DFT results

MACE-MPA-0 (machine-learned potential) predicts that tetragonal Ta2NbWCo12 (I4/mmm, tetragonal) has a GH of 124.5 GPa, a VRH-averaged elastic modulus E of 318.1 GPa, a frequency of the highest optical mode at Γ in the computed cell of 266.9 cm-1, an energy relative to the composition-weighted average of TaNbCo6 and TaWCo6 in their P4/mmm forms of -3.233 meV per atom, a Poisson's ratio from the Hill-averaged bulk and shear moduli of 0.278 and a vL (polycrystal) of 5.914 km/s. SevenNet-l3i5 (machine-learned potential) gives HfZrTi2VN5 (Imm2) a GH of 113.0 GPa, a VRH-averaged elastic modulus E of 296.4 GPa, a frequency of the highest optical mode at Γ in the computed cell of 587.7 cm-1, an energy relative to the composition-weighted average of Zr2Ti2VN5 and Hf2Ti2VN5 in their Imm2 forms of -3.688 meV per atom, a Poisson's ratio from the Hill-averaged bulk and shear moduli of 0.312 and a vL (polycrystal) of 7.321 km/s.